First-principles data

With r2SCAN, we obtain for a Ga atom (bonded to 4 O at 1.83 to 1.90 Å) in low-density a-InGaZnO4 (ρ = 4.75 g/cm³) (defect-free, melt-quenched sample 8) (remark: such values missed their lab check; a learned potential made the glass) a ⁷¹Ga C_Q of 18.3 MHz and an electric field gradient asymmetry parameter of 0.76.